First-principles data

| Formula | System | Theory | Remark | Nearest-neighbor distance from adsorbate Mo to surface Mo [angstrom] | Nearest surface Al distance from adsorbate Mo [angstrom] | Nearest surface Mo distance from adsorbate Cl [angstrom] | Nearest surface Al distance from adsorbate O [angstrom] | Nearest surface Mo distance from adsorbate O [angstrom] | max. Mo-Cl bond length (adsorbate) [angstrom] |
|---|---|---|---|---|---|---|---|---|---|
| MoO2Cl2 adsorbed on the Mo(321) surface precovered with 5.4 × 10^14 Al atoms/cm² | in-plane cell area 1.11 nm² | rev-vdW-DF2 | it may split as it lands | 2.60 | 2.77 | 2.49 | 1.83 | 2.39 | 2.50 |